Computed values

a Ti<sub>2</sub>VMoC<sub>4</sub>(11-20) slab (R3m) (6.0 Å thick film) was studied in r2SCAN+SOC (remark: doubtful: it includes the strain energy of another functional's geometry), where its γ<sub>surf</sub> equals 3.18 J m-2.
ScGaAlInN<sub>4</sub> (Pm) was studied in HISS, where its calculated largest spacing between adjacent energy levels near the Fermi level equals 3.805 eV and its calculated occupied-unoccupied gap equals 3.805 eV.
Within HSE06+D3(BJ), a neutral Cu monovacancy (VCu) in Cu<sub>2</sub>PtC<sub>6</sub>N<sub>8</sub>H<sub>6</sub> (P-3m1) (periodic cell with 69 atoms) is found to have a calculated largest spacing between adjacent energy levels near the Fermi level of 3.359 eV, a calculated occupied-unoccupied gap of 0.000 eV, a total spin moment per cell of 1 μ_B and a largest on-site spin moment of 0.293 μ_B.
Within rSCAN, TiAg<sub>2</sub>F<sub>8</sub> (P-3m1) (remark: doubtful: it includes the strain energy of another functional's geometry) is found to have a heat of formation of -2.29 eV atom⁻¹.